First-principles data

compound  symmetry  case  functional  remark  result
InGa3SbAs3  Pm  -  r²SCAN+SOC  doubtful: it includes the strain energy of another functional's geometry  ΔE$_{mix}$ vs. Pmm2 InGa$_3$As$_4$ and Pmm2 InGa$_3$Sb$_4$ 21.82 meV per atom
ZrScV$_{10}$  No. 12  -  r²SCAN+SOC  -  average volume per atom 15 Å³ per atom
CaMgAu$_2$Al  No. 119  -  DFT-r2SCAN  -  unit-cell parameter a 4.231 Å; unit cell dimension c 11.82 Å; volumetric mass density 7.615 g/cm³; mean nearest-neighbor separation 2.771 Å
MgTi$_2$Zr  No. 99  -  sX-LDA  -  electronic DOS in a window of about ±0.2 eV centered on the Fermi energy 0.653 states/eV per atom
B3P2N  P3m1  -  DFT-HSE06  -  calculated direct gap E$_g$,dir 1.921 eV; m$_h$* (harmonic average over directions) 0.375 m0; arithmetic mean of the Voigt and Reuss shear moduli 152.4 GPa; aggregate Young's modulus Y (VRH) 367.0 GPa; elastic stiffness constant C$_{11}$ 379.6 GPa; elastic stiffness constant C$_{12}$ 149.3 GPa
Cu$_2$HgSiSSe$_3$  No. 8  -  DFT (LDA)  -  average volume per atom 21 Å³ per atom
Co$_3$Ge$_2$  No. 166  -  optB88-vdW  -  magnetic moment per atom 0.2 μB per atom
CaSn$_2$Br$_6$  No. 166  -  rVV10  -  elastic stiffness constant C$_{33}$ 22.34 GPa; elastic stiffness constant C$_{44}$ 7.91 GPa; Poisson's ratio (Voigt–Reuss–Hill average) 0.305
PbTi$_2$O$_5$  No. 59  pressure: 4.5 GPa  DFT-r2SCAN  -  average volume per atom 12 Å³ per atom
BaAg$_2$SiSe$_4$  No. 121  -  HISS  -  θ$_D$ from elastic constants 193.8 K
K$_3$H$_2$Br  No. 164  -  DFT (LDA)  -  lowest optical phonon frequency at Γ (imaginary shown as negative) 66.21 cm⁻¹
CaAlGa3O7  P1  +1% uniaxial strain along [010]  DFT-HSE06  -  unit-cell parameter a 5.572 Å; b 8.022 Å; unit cell dimension c 7.930 Å; volumetric mass density 4.028 g/cm³; mean nearest-neighbor separation 1.836 Å; minimum first-shell coordination distance d$_{min}$ of O 1.729 Å
SnGe4Se4Te  R3m  -1.5% biaxial strain in the (0001) plane  SevenNet-l3i5 (machine-learned potential)  -  average volume per atom 26 Å³ per atom
Pt3Cd  Pm-3m  -  SCAN  -  average volume per atom 16 Å³ per atom
laurite (RuS$_2$)  -  -  PET-OMAD-S (machine-learned potential)  without LO-TO splitting  highest optical phonon frequency at Γ 422 cm⁻¹
YLuNi$_2$Sb$_2$  No. 115  2/2 SL  DFT-r2SCAN  -  formation energy from the elements -1.0 eV/atom